Calculated properties

A neutral Te atom on P's site in clean InP(001)-2×4 with mixed dimers (2.77 nm² cell) was studied in HSE06-D3(BJ)//r²SCAN+rVV10 (remark: r2SCAN+rVV10 missed its lab check), where its segregation energy from the seventh atomic layer to the top atomic layer (negative if favourable) equals -1.20 eV, its segregation energy from the seventh atomic layer to the third atomic layer (negative if favourable) equals -0.63 eV and its segregation energy from the seventh atomic layer to the fifth atomic layer (negative if favourable) equals -0.20 eV.

Within r²SCAN+rVV10//rev-vdW-DF2, the (310) facet of CuAl [C2/m] (outer planes as cut: Cu/Al/Cu/Cu at depths of 0.0/0.3/0.6/0.8 Å, axes: 12.1 × 4.1 × 6.9 Å) (remark: not checked against measurements) is found to have a work function Φ of 4.58 eV.

a freestanding (011)-oriented monoclinic ZrO$_{2}$ (P21/c) thin film with a thickness of 8 cation layers (4 H$_{2}$O adsorbed on each surface per 38 Å² cell) was studied in r²SCAN on r²SCAN+rVV10 geometries (remark: not checked against measurements; some molecules are loosely bound and turn easily; sensitive to the arrangement of H), where its vacuum-level difference ΔE$_{vac}$ between the two sides (absolute value) equals 0.01 eV.

Within HSE06 (partly with r²SCAN force constants) + T-matrix and Boltzmann transport, substitutional Sr on the Si site ($\mathrm{Sr_{Si}}$) in 3C-silicon carbide [F$\bar{4}$3m] (defect conc. 1E20/cm3, q = +2, 2 unpaired e⁻, excl. free-carrier scattering) (remark: the same calculation in r2SCAN missed its lab check on dopants that give free carriers; leaves out scattering by the defect's spin or reorientation; may not be converged in the phonon mesh; from a small supercell, whose images affect the defect strongly) is found to have a phonon thermal conductivity at room temperature with the defect's mass mismatch but unchanged force constants of 248 W m⁻¹ K⁻¹.

Within optB88-vdW//rev-vdW-DF2, the reaction Al(N(CH3)2)(EtCp)* → Al(N(CH3)2)* + (EtCp)* on Al/Ir-terminated IrAl(110) (remark: the same calculation in rev-vdW-DF2 missed its lab check) is found to have a reaction barrier measured from the adsorbed reactant of 0.35 eV.

the reaction 13 Al(C2H5)3(g) + 3 TiF4(g) → Ti3Al(s) + 12 Al(C2H5)2F(g) + 15/2 C2H4(g) + 15/2 C2H6(g) was studied in rev-vdW-DF2 (remark: this method missed its lab check, putting depositions too far uphill), where its ΔE$_{el}$ for the reaction equals -0.13 eV, its reaction free energy at 200 °C with each gas at 1 bar equals -7.59 eV, its reaction free energy at 300 °C with each gas at 1 bar equals -9.09 eV and its reaction free energy at 400 °C with each gas at 1 bar equals -10.53 eV.

the gas-phase reaction Ru(C6H6) + C6H5OH → RuH(OC6H5)(C6H6) (second reactant: a molecular model of a phenolic hydroxyl; surface modeled: an oxidised carbon mask, or a resist) was studied in r²SCAN-D4//ωB97X-D3(BJ) (ωB97X-V for some structures) (remark: not checked against measurements; another of the model's groups binds in the highest saddle, which may lie too low), where its Δ‡H at 298 K (singlet PES, referenced to separated reactants) equals -88.4 kJ mol⁻¹.

Interstitial Zn in zinc-blende SiGe [F-43m] (an ordered alloy, in its lowest form at each charge) was studied in HSE06 (remark: not checked against measurements), where its (+/0) donor level above the valence band equals 0.53 eV, its pressure coefficient of the (+1/0) transition level relative to the valence band maximum equals 1 meV/GPa and its d(E$_{C}$ − E$_{T}$)/dp, +1/0 level equals -18 meV/GPa.

Within transition-state theory on rev-vdW-DF2//r²SCAN+rVV10, the reaction O-[C6H15Si]* + HfCl4 → O-HfCl3* + [C6H15Si]Cl at a full inhibitor layer of butyl(dimethylamino)dimethylsilane (bound by SiMe2(nBu)(NMe2) + H* → SiC6H15* + C2H7N; 2.1 per nm²) on amorphous SiO2 with 4.1 OH per nm² (1.45 nm² cell, gas at 10 Pa) (remark: not checked against measurements; one patch of a glass that a learned potential made; the slab has a lower form; with estimated vibrations) is found to have a log10 of the net rate per site in s⁻¹ at 150 °C, ignoring competing reactions of -17.1, a log10 of the net rate per site in s⁻¹ at 250 °C, ignoring competing reactions of -13.9 and a log10 of the net rate per site in s⁻¹ at 350 °C, ignoring competing reactions of -11.7.

N loss from TiHN* to give TiH* and N* on N/Ti-terminated TiN(100) was studied in RPBE//rev-vdW-DF2 (remark: this method puts whole depositions too far uphill), where its reaction energy with each species adsorbed separately equals 3.19 eV.

Within r²SCAN, substitutional Mo on the Ta site ($\mathrm{Mo_{Ta}}$) in B-tantalum pentoxide is found to have a nearest-neighbour distance d$_{NN}$ of Mo (neighbour: O), charge 0 of 1.73 Å, an off-centre displacement of the Mo atom at charge 0 of 0.04 Å, a nearest-neighbour distance d$_{NN}$ of Mo (neighbour: O), charge -1 of 1.85 Å, an off-centre displacement of the Mo atom at charge -1 of 0.07 Å, a nearest-neighbour distance d$_{NN}$ of Mo (neighbour: O), charge -2 of 1.95 Å and an off-centre displacement of the Mo atom at charge -2 of 0.11 Å.

The reaction Si-C + HF → Si-F + H-C of one molecule with one Si-C bond in a-SiCN:H with 39 at.% H (modeled as Si$_{36}$N$_{22}$C$_{28}$H$_{54}$) (scission of a representative 1.89 Å bond, with 3 N and 1 C around the attacked silicon and 2 H and 2 Si around the leaving carbon, whose other bonds lie 107°, 110° and 115° from it) was studied in r²SCAN on r²SCAN+rVV10 geometries (remark: barely checked against measurements; the glass is a bond-switching model; probably about 0.2 eV too low, to judge by coupled cluster on molecules), where its saddle-point energy (isolated molecule + pristine glass taken as zero) equals 1.85 eV and its activation energy E$_{a}$ from the lowest-energy pre-reaction state at the bond equals 2.11 eV.

Substitutional Si on the Al site ($\mathrm{Si_{Al}}$) in alpha-alumina (defects of charge -1 at 1×10²⁰ cm⁻³, no scattering by free electrons or holes, mean over crystal directions) was studied in r²SCAN + T-matrix and Boltzmann transport (remark: this method missed its lab check on dopants that give free carriers; the defect's scattering is probably a little low), where its κ$_{L}$ reduction at room temperature equals 28 % and its 300 K thermal resistivity rise due to defects equals 9.9 m K/kW.

Within HSE06 on r²SCAN+rVV10 geometries, a bilayer of α-In2Se3 (fourfold side up) on α-In2Se3 (fourfold side down) in AbBcA BaCcB stacking (sites lettered from the bottom, anions in capitals) (remark: not checked against measurements; a layer's own planes slip at some shifts, so it may keep its form only by symmetry) is found to have a computed band gap E$_{g}$ of 1.37 eV.

Within a collision-limit estimate on PBE0-D3(BJ), the gas-phase reaction Zr(allyl)Cl3 → ZrCl3 + allyl (remark: not checked against measurements) is found to have a log10(k∞,max/s⁻¹) at 200 °C of -9.8, a log10(k∞,max/s⁻¹) at 300 °C of -4.9 and a log10(k∞,max/s⁻¹) at 400 °C of -1.4.

MoO(NH)Cl$_{4}$ on β-Mo$_{2}$N(001) with both Mo and N atoms in the terminating layer was studied in rev-vdW-DF2, where its nearest-neighbour distance from adsorbate Mo to surface Mo equals 2.73 Å, its minimum adsorbate–surface Cl–Mo distance equals 2.44 Å, its minimum adsorbate–surface N–Mo distance equals 1.99 Å, its minimum adsorbate–surface O–Mo distance equals 2.05 Å, its longest Mo-Cl bond length in the adsorbate equals 2.70 Å and its d(Mo–N) in the adsorbate equals 1.89 Å.